Simulation summary

crystal	symmetry	case	method	remark	result
MgZnO2	Pmc21	Ga on Mg's site, an ordered alloy, in the growth that favours it most, with chemical potentials relative to the elements of -0.48 eV for Ga and -2.66 eV for Mg	r2SCAN with HSE06 band edges	the host itself is unstable; the chemical potentials are unsure; not checked against measurements	defect formation energy of the +1 charge state for E_F at the valence band edge -3.37 eV; energy of defect formation with the Fermi level at the gap centre -1.43 eV
cubic ordered Mg₀.₂₅Zn₀.₇₅Se	#215	Arᵢ center, ordered alloy, elemental reference states for all atomic chemical potentials	HSE06	a lower state may be missing; the guest may have taken a host atom's site; not checked against measurements	defect formation energy of the +2 charge state for E_F at the valence band edge 2.13 eV